At the PET-OMat-S (machine-learned potential) level, SnGeC3 (#8) (remark: without LO-TO splitting) shows a highest-frequency Γ mode without LO–TO splitting of 1019 cm-1.